DFT results

1. cubic AlRuFeNb (space group F-43m, cubic): r2SCAN meta-GGA volume 13.7 Å³ per atom
2. (110)-oriented beta-copper aluminum oxide surface: r2SCAN meta-GGA (remark: may be polar) surface energy 1.11 J/m²
3. rhombohedral AlBi₂YSr₄O₁₂ (space group R-3, rhombohedral): r2SCAN+rVV10 volume 13.7 Å³ per atom
4. tetragonal MnLuN (space group P4/nmm, tetragonal): r2SCAN meta-GGA energy of formation -1.30 eV per atom
5. (100)-oriented monoclinic GaBa₃N₃ surface (space group P2₁/c, monoclinic): the study of adsorption in HSE06 (starting from r2SCAN+rVV10's structures) adsorption energy of O by HSE06 0.41 eV, adsorption energy of S by HSE06 -2.05 eV, adsorption energy of O less that of S by HSE06 2.46 eV
6. NaHoSe2 (space group R-3m): DD-r2SCANH (remark: 4f levels left out) calculated band gap 3.21 eV
7. orthorhombic SrAcMgO₆As (space group Pnma, orthorhombic): r2SCAN meta-GGA net moment 0.00 μB per atom
8. (010)-oriented monoclinic AlB₂P₃ surface (space group Cc, monoclinic): r2SCAN meta-GGA surface energy 1.44 J/m²
9. orthorhombic InBa₃As₃ (space group Pnma, orthorhombic): r2SCAN meta-GGA energy of formation -1.23 eV per atom
10. orthorhombic ThCuCsTe₃ (space group Cmcm, orthorhombic): HSE06 hybrid DFT calculated band gap 1.76 eV
11. hexagonal CuBaSb (space group P6₃/mmc, hexagonal): r2SCAN meta-GGA net moment 0.00 μB per atom
12. MgBeP4O12 (space group C2221): HSE06 hybrid DFT calculated band gap 7.66 eV